DFT results

* Mn2PtAl [Cmcm]: r²SCAN V/N 14.4 Å³ per atom
* Y<sub>5</sub>FeRu [Cc], double counting: fixed, bands: r2scan, kelvin: 600: r2SCAN+DMFT at 600 K with a fixed double counting, paramagnetic energy gap from paramagnetic DMFT 0.0 eV, m*/m<sub>DFT</sub> from DMFT 1.10, γ<sub>DMFT</sub> per f.u. 15.9 mJ/(mol K²), largest persistent on-site moment along one axis in the paramagnetic DMFT solution 0.40 μB, largest single-axis instantaneous local moment from dynamical mean-field theory 1.84 μB
* K3Mn5Al2Ge2O18 [P1]: r²SCAN V/N 13.6 Å³ per atom
* InAl<sub>3</sub>N<sub>4</sub> [Pmn2<sub>1</sub>]: r²SCAN crystallographic density D<sub>x</sub> 4.54 g cm⁻³, energy above the lowest-energy combination of other phases 23 meV atom⁻¹, E<sub>coh</sub> per atom 5.27 eV/atom
* Sr<sub>5</sub>V<sub>6</sub>O<sub>18</sub> [Pc]: r²SCAN crystallographic density D<sub>x</sub> 4.13 g cm⁻³, energy above the lowest-energy combination of other phases 118 meV atom⁻¹, E<sub>coh</sub> per atom 5.93 eV/atom
* Ge<sub>3</sub>S<sub>5</sub> [C2/m]: r2SCAN+rVV10 energy above the lowest-energy combination of other phases 11 meV atom⁻¹
* Zr3Fe2CoO [Fd-3m]: r²SCAN crystallographic density D<sub>x</sub> 7.38 g cm⁻³, energy above the lowest-energy combination of other phases 56 meV atom⁻¹, E<sub>coh</sub> per atom 5.80 eV/atom, density of states at the Fermi level 0.48 per eV per atom
* LiBeSbO<sub>4</sub> [Pnma]: HSE06 calculated minimum vertical gap between the valence and conduction bands 4.29 eV